First-principles data

| Crystal | Symmetry | Case | Functional | Result |
|---|---|---|---|---|
| Au14CuGe | Amm2, No. 38 | - | r2SCAN | lattice parameter a 9.476 angstrom; b lattice parameter 6.099 angstrom; lattice parameter c 9.554 angstrom |
| Ag3Cu4 | R3, No. 146 | iron replacing copper (Fe_{Cu}) (site 1 of 2), 1 in 16 | r2SCAN | lattice parameter a 7.172 angstrom; lattice parameter c 6.646 angstrom; average distance from the dopant site to its 12 nearest neighbors 2.708 angstrom; relative change in mean atomic volume 0.385 % |
| Ir2Co | C2/m | - | PBEsol | lattice parameter a 9.624 angstrom; b lattice parameter 2.679 angstrom; lattice parameter c 6.229 angstrom; conventional unit cell angle β 104.9 degrees |
| RuCoNi6Si8 | Pm, No. 6 | germanium replacing silicon (Ge_{Si}) (site 7 of 8), 1 in 16 | r2SCAN | lattice parameter a 5.863 angstrom; b lattice parameter 3.126 angstrom; lattice parameter c 10.61 angstrom; average distance from the dopant site to its 8 nearest neighbors 2.453 angstrom; relative change in mean atomic volume 0.713 % |
| Nb2RhAu2 | Immm | - | r2SCAN | lattice parameter a 2.862 angstrom; b lattice parameter 4.042 angstrom; lattice parameter c 14.36 angstrom; density ρ 13.65 g cm⁻³; mean nearest-neighbor separation 2.778 angstrom; shortest nearest-neighbor distance 2.701 angstrom |
| InSeO3F | P21/m, No. 11 | - | HSE06 | lattice parameter a 4.250 angstrom; b lattice parameter 6.765 angstrom; lattice parameter c 6.326 angstrom; density ρ 4.785 g cm⁻³; mean nearest-neighbor separation 1.830 angstrom; conventional unit cell angle β 95.65 degrees |
| Pd3In | P63/mmc, No. 194 | - | r2SCAN | lattice parameter a 5.691 angstrom; lattice parameter c 4.567 angstrom; density ρ 11.26 g cm⁻³; mean nearest-neighbor separation 2.810 angstrom; shortest nearest-neighbor distance 2.807 angstrom |
| Ni2In2Bi | P3m1 | Pb substituting for Bi, 1 in 6 | r2SCAN | lattice parameter a 4.464 angstrom; lattice parameter c 5.526 angstrom; average distance from the dopant site to its 11 nearest neighbors 3.000 angstrom; relative change in mean atomic volume -0.405 % |